| Compound | System | Theory | Remark | Result |
|---|---|---|---|---|
| reaction Si2H6* → 2 SiH3* on Ni/Si-terminated NiSi(111) precovered with 1.3 iPr-amd per nm² | 1.54 nm² cell, iPr-amd: N,N'-diisopropylacetamidinate | rev-vdW-DF2 | this method missed its lab check on clean surfaces' barriers | ETS − E(separately adsorbed products) 1.73 eV |
| reaction Si3H8* → SiH3SiH2* + SiH3* on Ni-terminated δ-Ni2Si(100) (axes b < a < c) precovered with 2.9 PF3 per nm² | supercell area of 1.05 nm² | rev-vdW-DF2 | this method missed its lab check on clean surfaces' barriers; the layer rearranges into a higher form than its reference, and a lower one may exist; the barrier may be too low, as DFT didn't follow the whole path | ETS − E(separately adsorbed products) 1.51 eV; saddle-point energy with respect to the gaseous reactant -2.71 eV |
| the reaction WCl* → W* + Cl* on Si-terminated tetragonal WSi2(112) precovered with 4.8 I per nm² | 1.24 nm² cell | RPBE//rev-vdW-DF2 | the surface itself rearranges; the layer rearranges into a higher form than its reference, and a lower one may exist; the saddle has no imaginary mode on a rigid slab | ETS − E(separately adsorbed products) 0.27 eV |
| reaction RuCl4* + Si* → RuCl3* + SiCl* on Ru/Si-terminated CsCl-type RuSi(110) precovered with 14.4 Si per nm² | supercell area of 0.97 nm² | r2SCAN+rVV10//rev-vdW-DF2 | the same calculation in rev-vdW-DF2 missed its lab check on clean surfaces' barriers; the surface itself rearranges; the layer rearranges into a higher form than its reference, and a lower one may exist; an adsorbed state may be short-lived; only an estimate, as no saddle converged | ETS − E(separately adsorbed products) 4.64 eV |